DFT results

Task: estimate the ωB97M-V/SMD//B3LYP-D4 with no outer waters result for aqueous [Cu(NH2OH)(OH)] (linear, singlet, ligand bound by 1 amine N, protonated at O on N; ligand, in any protonation state: hydroxylamine).
Answer: IAO charge on Cu 0.68 e, IAO charge on the NH2OH ligand 0.13 e, hydroxo ligand charge q(OH) from IAO population analysis -0.81 e and q_IAO(most positive H) 0.425 e

Q: What does rev-vdW-DF2 give for C2H5* → CH3* + CH2* on Si-terminated NbSi2(10-12) (remark: this method missed its lab check; the surface itself rearranges)?
A: The activation energy (Ea) relative to the adsorbed reactant state is 1.89 eV.

Q: What does BEEF-vdW on rev-vdW-DF2 geometries give for an ordered monolayer of the carboxylic acid C13H26O2 (R-COOH → RCOO* + ½ H2, R = dodecyl) on bare W(110) (3.54 molecules per nm², 1 per cell) (remark: not checked against measurements; a carboxylate has bent over, and binds through its carbon too; a packing with broken molecules is lower, so the layer may not last)?
A: The monolayer formation energy per molecule from the uncoated substrate and the vapor (negative values favorable) is -2.48 eV.

Task: estimate the PBE0-D3(BJ)//ωB97X-D3(BJ) result for gaseous CuCl(CNMe) (name: chloro(methyl isocyanide)copper) (remark: not checked against measurements; the double hybrid and the other functionals disagree).
Answer: vertical ionization energy 8.94 eV and AIE 8.87 eV

Task: estimate the B2GP-PLYP-D3(BJ)//ωB97X-D3(BJ) result for gas-phase RuI2(CO)4 fragmenting into RuI(CO)4 and atomic iodine (remark: not checked against measurements).
Answer: dissociation energy at 0 K 2.25 eV

Task: estimate the r²SCAN result for a Ga atom (bonded to 5 O; 2.79 Å from the defect) at interstitial H (charge -1; as H on metal; nearest metals In at 1.9 Å, In at 1.9 Å, Ga at 2.8 Å, Ga at 2.8 Å and Zn at 3.2 Å) in am-InGaZnO4 (remark: such values missed their lab check; a learned potential made the glass; usually not the lowest form at this charge; includes a lasting rearrangement of the glass).
Answer: C_Q(⁷¹Ga) 11.6 MHz and asymmetry parameter of the nuclear quadrupole interaction 0.39

Task: estimate the ωB97X-D3(BJ) result for the transition state of the gas-phase reaction Mo(MeCp)(CO)2(NO) + Si(NH2)4 → Mo(NH2)(CO)2(NO) + Si(NH2)3(cyclo[C(CH3)CHCHCHCH]) (singlet path, step 1 of 2; second reactant: a molecular model of an amino group; surface modeled: silicon nitride) (remark: another of the model's groups binds in the highest saddle, which may lie too low).
Answer: absolute value of the imaginary frequency 110 cm⁻¹, length of the additional Mo-N bond between the two reactants 2.26 angstrom, Mayer bond order (MBO) of the additional Mo–N bond linking the reactants 0.45 and sum of Hirshfeld atomic charges Σq over the fragment from reactant 1 0.02 e

Task: estimate the r²SCAN result for the vacancy-germanium pair (VSi–GeSi) in Si (total magnetic moment 1 μB for q = +1 and 0 μB for q = 0) (remark: the spin is unsure).
Answer: ΔQ (+1/0) 5.55 amu^½ Å and largest atomic displacement between the +1 and 0 charge states 0.36 angstrom

Task: estimate the HSE result for the hydrogen-fluorine pair (H_i–F_i) in monoclinic HfO2 (charge -1, spin 1/2, about C1 symmetry, nucleus: Hf with 7 O at 2.07 to 2.25 Å, 3.19 Å from the atom with the most spin) (remark: hardly checked against measurements for such a metal; this charge is never the stable one; the orbital term is left out, and may be large; the isotropic part lacks core polarization).
Answer: ¹⁷⁷Hf isotropic hyperfine parameter a_iso -19.2 MHz and dipolar ¹⁷⁷Hf hyperfine coupling constant T (A∥ = a_iso + 2T) 5.62 MHz

Task: estimate the ωB97M-V/SMD//B3LYP-D4 with no outer waters and a literature proton hydration energy result for the acid dissociation [Ti(C4H4O6)(OH)2(H2O)2] ⇌ [Ti(C4H3O6)(OH)2(H2O)]⁻ + H2O + H⁺ in aqueous solution (ligand, in any protonation state: L-tartrate) (remark: this method missed its lab check; the method's mean absolute error on like measurements is 4.1 log units).
Answer: pKa value at 25 °C -1.2 and standard molar Gibbs energy of reaction at 25 °C -6.7 kJ mol⁻¹

Q: What does ωB97M-V//ωB97X-D3(BJ) give for the gas-phase dissociation SnCp2⁺ (rearranged) → SnCp⁺ + Cp (remark: not checked against measurements)?
A: The dissociation energy at 0 K is 0.58 eV.

Q: What does PBE0-D3(BJ)//ωB97X-D3(BJ) give for the gas-phase dissociative electron attachment e⁻ + AlMe2(SH) → AlMe(SH) + CH3⁻ (remark: not checked against measurements)?
A: The reaction threshold energy from thermochemistry at 0 K is 3.43 eV.

Task: estimate the r²SCAN on r²SCAN+rVV10 geometries result for an O atom (in CO; bonded to C; one of 2 alike) of reacted Cr(CO)6 (split into C4CrO4 (on Ir) and 2 × CO (on Ir)) on clean Ir(111) surface (surface coverage 0.98 nm⁻²) (remark: other products may be lower).
Answer: net Bader charge of the oxygen atom in the ground state -1.10 e, QTAIM charge of O in the presence of the core hole, including the hole's charge -0.69 e and number of electrons gained by the adsorbate on core-hole formation from Bader analysis, which overestimates the charge transfer 0.97

Task: estimate the PBE0-D3(BJ)//ωB97X-D3(BJ) result for the gas-phase dissociative ionization e⁻ + ZrF4(OMe2) → ZrF4 + Me2O⁺ + 2 e⁻ (remark: not checked against measurements).
Answer: reaction threshold energy from thermochemistry at 0 K 10.37 eV

Task: estimate the HSE06 on r²SCAN geometries result for N-substituted 4H-SiC (P63mc, dopant concentration 7.6×10²⁰ cm⁻³, 1.56% of Si positions) (neutral impurity under periodic boundary conditions, cubic-like (k) site surrounded by 4 C, site-symmetry group m (Cs), cell held at the undoped r2SCAN lattice, without spin-orbit coupling) (remark: not checked against measurements; another form is close in energy, and other methods may prefer it; one dopant per cell can't show mixed charge states).
Answer: number of free carriers each dopant contributes to the host bands 0.00

Task: estimate the transition-state theory on HSE06-D3(BJ)//r²SCAN+rVV10 result for the etch step (*O)3SiCl + HF(g) + NH3(g) → (*O)3SiF + HCl(g) + NH3(g) (HF replacing Cl, with NH3 as the proton's relay) on α-cristobalite SiO2(101) with 4.9 Cl per nm² (1.63 nm² cell) (remark: r2SCAN+rVV10 missed its lab check on barriers; the products lie above the transition state).
Answer: log₁₀[k(25 °C)/s⁻¹] for reaction from the adsorbed complex 4.9, log₁₀[k(250 °C)/s⁻¹] for reaction from the adsorbed complex 7.4 and log₁₀[k(600 °C)/s⁻¹] for reaction from the adsorbed complex 8.6

Q: What does ωB97X-D3(BJ) give for an intermediate in the gas-phase ligand-exchange reaction MoF6 + AlH(CH3)2 → MoHF5 + Al(CH3)2F (total spin 0, having both the existing and the new bonds)?
A: The S − ΣS(free reactants) at 298 K, 1 bar is -154.4 J/(mol K), the length of the additional Mo-Al bond between the two reactants is 3.06 angstrom, the Mayer bond order (MBO) of the additional Mo–Al bond linking the reactants is 0.14 and the sum of Hirshfeld atomic charges Σq over the fragment from reactant 1 is -0.16 e.

Q: What does PBEsol + Boltzmann transport with a constant mean free path give for Ir2YSi2 (I4/mmm, #139) (at the r2SCAN equilibrium geometry) (remark: the same calculation in r2SCAN missed its lab check)?
A: The low-field ordinary Hall constant at 295 K for a field applied along the a direction (positive if hole-like) is 4.08 ×10⁻¹⁰ m³/C, the ordinary Hall coefficient R0 in the low-field limit (T = 295 K, H ∥ c, negative for electrons) is 3.33 ×10⁻¹⁰ m³/C and the 295 K ordinary Hall coeff. (low field, avg. over directions, − for electrons, + for holes) is 3.83 ×10⁻¹⁰ m³/C.

Task: estimate the BEEF-vdW on rev-vdW-DF2 geometries result for an ordered monolayer of the carboxylic acid C13H26O2 (R-COOH → RCOO* + ½ H2, R = dodecyl) on bare Ru(0001) (3.97 molecules per nm², 1 per cell) (remark: this kind of calculation missed its lab check; such changes were mostly too negative).
Answer: ΔΦ -1.53 eV

Task: estimate the r²SCAN+rVV10 result for K single atom on suspended monolayer h-BN with a single V_B defect (adsorbed state, 71-atom supercell of the sheet).
Answer: absolute HOMO level on the vacuum scale, atom side -4.98 eV and bottom empty electronic level, measured from the vacuum level on the side where the atom sits -2.98 eV

Q: What does PBE0-D3(BJ) give for the gas-phase reaction Sc2Br6 → 2 ScBr3 (remark: not checked against measurements)?
A: The ΔH_diss(298 K) is 191.2 kJ mol⁻¹ and the ΔS_rxn (298 K, 1 bar) is 179 J/(mol K).

Q: What does r²SCAN+rVV10//rev-vdW-DF2 give for C2H5(ads) → C2H4(ads) + H(ads) on Al-terminated RuAl(100) (remark: not checked against measurements)?
A: The ΔE_rxn (species adsorbed separately) is 0.74 eV.

Q: What does PBEsol on r²SCAN geometries give for an extra Ir atom in amorphous Ta50N32O18 (relaxed from the largest voids, mean over sites) (remark: the same calculation in r2SCAN missed its lab check; a learned potential made the glass; the glass settled further at some sites; single hops understate the barrier to diffusion)?
A: The Em of the easiest single hop is 1.67 eV and the E_sol at the saddle point of the easiest hop, referenced to bulk Ir is 2.47 eV.

Task: estimate the TASK result for NiAs-type RhTe (remark: not checked against measurements).
Answer: AFS (sum of spin-up and spin-down) 29.5 Å⁻², mean Fermi velocity vF 7.24 ×10⁵ m/s and electronic density of states at the Fermi energy, N(EF) 0.561 states/(eV atom)

Task: estimate the HSE06 ΔSCF on r²SCAN geometries result for a Ga atom (neighbours O at 1.82, 1.87, 1.92 and 1.96 Å; nearest metal Ga at 3.03 Å; 2.44 Å from the defect) at an O vacancy (charge +2; the missing O was bonded to 3 Ga; nearest metals Ga at 2.0 Å, Ga at 2.2 Å, Ga at 2.4 Å, Zn at 3.1 Å and Ga at 3.1 Å) in amorphous Ga-Zn mixed oxide with a molar Ga-to-Zn ratio of 2:1 (remark: not checked against measurements; a learned potential made the glass; without the cell's charged background, about 0.2 eV higher per unit of positive charge).
Answer: Ga 2p core-level shift (CLS) from the mean Ga binding energy in the pristine film 1.12 eV

Task: estimate the r²SCAN result for the hydrogen-vacancy pair (H_i–V_Cu) in cuprite Cu2O (charge 0, atom: O with 3 Cu at 1.85 Å, 1.3 Å from the defect).
Answer: net Bader charge on O in the ground state -1.11 e and Bader charge difference Δq of O (defective minus pristine crystal) -0.01 e

Task: estimate the r²SCAN with HSE06 band edges result for an interstitial aluminum atom (Al_i) in B4C (Cm, #8) (remark: a lower state may be missing; an unsure finite-size correction; a charge may not be stable; the host's gap may be too narrow).
Answer: triple donor level (3+/2+) above Ev 1.68 eV and triple donor level (3+/2+) below Ec 2.12 eV

Task: estimate the CCSD(T)//ωB97X-D3(BJ) result for the reaction SiCl(OH)2(g) + e⁻ → Si(OH)2⁺(g) + Cl(g) + 2e⁻ (remark: not checked against measurements).
Answer: reaction threshold energy from thermochemistry at 0 K 11.80 eV

Q: What does HSE06 on r²SCAN geometries give for an O atom (bonded to 1 In, 1 Ga and 1 Zn; 2.84 Å from the defect) at an O vacancy holding one H (charge -1; as H on metal; the missing O was bonded to 1 Ga and 2 Zn; nearest metals Ga at 1.5 Å, Zn at 1.7 Å, Zn at 1.8 Å, Zn at 2.7 Å and Ga at 3.3 Å) in a-In–Ga–Zn–O with cation ratio In:Ga:Zn = 1:3:6 (remark: such values missed their lab check; a learned potential made the glass; metals trap two of the electrons, and in HSE06 such forms are almost never as stable as charge +1)?
A: The ¹⁷O QCC (C_Q) is 4.80 MHz.

Task: estimate the r²SCAN result for the F-43m SiGe host with boron incorporated at 1.56% of the silicon lattice positions (3.7×10²⁰ cm⁻³) (neutral dopants periodically arranged in the ordered alloy, cell fixed to the undoped r2SCAN one, site point group -43m) (remark: not checked against measurements).
Answer: average B nearest-neighbor distance 2.151 angstrom, shift of B away from its nominal lattice site 0.00 angstrom and average first-nearest-neighbor (1NN) distance at the host site prior to substitution 2.402 angstrom

Task: estimate the transition-state theory on r²SCAN+rVV10 result for the reaction O-H* + HfCp2Me2 → O-Hf(C5H5)2Me* + CH4 (HfCp2Me2 = bis(cyclopentadienyl)dimethylhafnium) on amorphous Al2O3 with 7.2 OH per nm² (1.11 nm² cell, gas at 10 Pa) (remark: this method missed its lab check on sticking probabilities; includes a surface proton's move; one patch of a glass that a learned potential made; the slab has a lower form).
Answer: base-10 logarithm of the per-site net rate in s⁻¹ at 150 °C, assuming no competing reactions 4.1, base-10 logarithm of the per-site net rate in s⁻¹ at 250 °C, assuming no competing reactions 3.8, base-10 logarithm of the per-site net rate in s⁻¹ at 350 °C, assuming no competing reactions 3.0 and base-10 logarithm of the per-site net rate in s⁻¹ at 450 °C, assuming no competing reactions 2.2

Task: estimate the r²SCAN result for In on Si's site in NiSi2 (Fm-3m) (remark: not checked against measurements).
Answer: isotropic elastic dipole (positive for lattice expansion) 8.9 eV